formula & space group & method & remark & result \\
\hline
tetragonal ordered TiIn0.5Al0.5 & P4/mmm, tetragonal & AM05 & without LO-TO splitting & top optical phonon 330 cm-1 \\
tetragonal RuCuCe2Si2 & P-4m2, tetragonal & MACE-MPA-0 (machine-learned potential) & - & energy of formation -0.57 eV/atom \\